First-principles data

When the O–Si⁴⁺–O hop of N around site 79 (∠Si–O–Si = 137° and 138°) in model A of a-SiO$_{2}$ is calculated with PET-MAD (a learned potential), the formation energy with the atom's chemical potential taken in crystalline Si is 3.74 eV and the site energy difference (final site minus initial site) is -0.169 eV.
We ran PET-MAD (a learned potential) on Si migration along O-Si⁴⁺-O at the Si(110)/SiO$_{2}$ interface under -0.1% strain (model A, around site 1, Si-O-Si angles 125° and 138°) and found that its formation energy with the atom's chemical potential taken in crystalline Si is 3.39 eV and its site energy difference (final site minus initial site) is 0.965 eV.
When the Ga hop via Si³⁺-O-Si⁴⁺ at the Si(111)–SiO$_{2}$ interface (model A, crossing site 33, ∠Si-O-Si = 149°, ε = -3.8%) is calculated with PET-MAD (a learned potential), the formation energy with the atom's chemical potential taken in crystalline Si is 4.39 eV and the site energy difference (final site minus initial site) is 0.710 eV.
When I hopping along NH(for O)-Si⁴⁺-O in amorphous SiO2, model A (around 116: Si-O-Si 154° and 141°) is calculated with PET-MAD (a learned potential), the formation energy with the atom's chemical potential taken in crystalline Si is -0.455 eV and the energy barrier for the hop is 2.23 eV.
We ran PET-MAD (a learned potential) on Ge hopping along C(for Si²⁺)-O-Si⁴⁺ at a Si(001)/SiO2 interface, model A (across 19: Si-O-Si 144°) and found that its formation energy with the atom's chemical potential taken in crystalline Si is 1.85 eV and its site energy difference (final site minus initial site) is 2.03 eV.
We ran PET-MAD (a learned potential) on Sb hopping along Ge(for Si⁴⁺)-O-Sn(for Si⁴⁺) in amorphous SiO2, model A (across 14: Si-O-Si 130°) and found that its formation energy with the atom's chemical potential taken in crystalline Si is 1.48 eV and its site energy difference (final site minus initial site) is 0.229 eV.
When Si hopping along Sn(for Si²⁺)-O-Si²⁺ at a Si(001)/SiO2 interface, model A (across 7: Si-O-Si 138°) is calculated with PET-MAD (a learned potential), the formation energy with the atom's chemical potential taken in crystalline Si is 1.91 eV and the site energy difference (final site minus initial site) is 0.709 eV.
We ran PET-MAD (a learned potential) on the lead atom hopping via Si⁰–Ge–O, where germanium takes the place of Si³⁺, in model A of the +5.0%-strained Si(001)–SiO$_{2}$ interface (entry no. 1, Si–Si distance 2.39 Å, Si–O–Si angle 118°) and found that its formation energy with the atom's chemical potential taken in crystalline Si is 1.85 eV and its site energy difference (final site minus initial site) is -0.414 eV.
When the Si⁰→Si²⁺→O migration step of Na in the Si(001)/SiO$_{2}$ interface structure (entry 10 of model A, with Si–Si = 2.37 Å and ∠(Si–O–Si) = 138°) is calculated with HSE06 (VASP, on a learned potential's structure), the formation energy with the atom's chemical potential taken in crystalline Si is -1.01 eV and the energy barrier for the hop is 0.346 eV.
When P migration along the Si⁰-Si²⁺-O path at the Si(110)/SiO$_{2}$ interface (model E, entry 30, Si-Si bond length 2.35 Å, Si-O-Si bond angle 138°) is calculated with HSE06 (CP2K, on relaxed structures), the formation energy with the atom's chemical potential taken in crystalline Si is 2.49 eV and the site energy difference (final site minus initial site) is -0.212 eV.
When germanium diffusion via O–Si⁴⁺–O around site 28 in SiO$_{2}$/Si(110) interface model D (∠Si–O–Si = 158° and 135°) is calculated with r²SCAN (VASP, relaxed), the formation energy with the atom's chemical potential taken in crystalline Si is 4.69 eV and the site energy difference (final site minus initial site) is -0.862 eV.
When the Si⁰→Si²⁺→O migration step of Ar in the Si(001)/SiO$_{2}$ interface structure (entry 12 of model A, with Si–Si = 2.33 Å and ∠(Si–O–Si) = 138°) is calculated with PET-MAD (a learned potential), the formation energy with the atom's chemical potential taken in crystalline Si is -6.67 eV and the energy barrier for the hop is 0.541 eV.
When Pb hopping along Ge(for Si⁰)-Si¹⁺-CH2(for O) at a Si(110)/SiO2 interface, model C (entry 45: Si-Si 2.39 Å, Si-O-Si 141°) at +5.0% strain is calculated with r²SCAN (CP2K, on a learned potential's structure, mesh: 2, spin orbit: False), the formation energy with the atom's chemical potential taken in crystalline Si is 2.28 eV and the site energy difference (final site minus initial site) is -1.16 eV.
When As migration along the Ge–NH–Si⁴⁺ path at the Si(111)/SiO$_{2}$ interface under -5.0% strain (Ge replacing Si³⁺, NH replacing O, model A, across 33, Si–O–Si angle 149°) is calculated with HSE06 (CP2K, on a learned potential's structure, spin orbit: False), the formation energy with the atom's chemical potential taken in crystalline Si is 2.09 eV and the site energy difference (final site minus initial site) is 1.58 eV.
When Al hopping along O-Si⁴⁺-O at a Si(111)/SiO2 interface, model A (around 5: Si-O-Si 124° and 117°) is calculated with PET-MAD (a learned potential), the formation energy with the atom's chemical potential taken in crystalline Si is 2.37 eV and the site energy difference (final site minus initial site) is -1.53 eV.
When S diffusion along Si³⁺–O–Si⁴⁺ at the Si(111)/SiO$_{2}$ interface (model E, across site 45, Si–O–Si bond angle 151°) is calculated with hybrid DFT (HSE06), the formation energy with the atom's chemical potential taken in crystalline Si is 1.13 eV, the site energy difference (final site minus initial site) is 0.578 eV and the energy barrier for the hop is 1.06 eV.